crystal & symmetry & theory & remark & result \\
\hline
Au3Ga intermetallic & Pm-3m & DFT (PBEsol) & - & elastic stiffness constant C44 14.17 GPa; isotropic Poisson ratio (VRH) 0.461; longitudinal wave velocity of the polycrystalline aggregate 3.157 km/s; aggregate shear-wave velocity V_S 0.851 km/s; θ_D from elastic constants 113.1 K \\
Fe4Co3Pt intermetallic & P4/mmm & EAM (force field) & doubtful: it relaxed to a cell whose proportions differ from the given one's by over 8% & elastic stiffness constant C44 127.9 GPa \\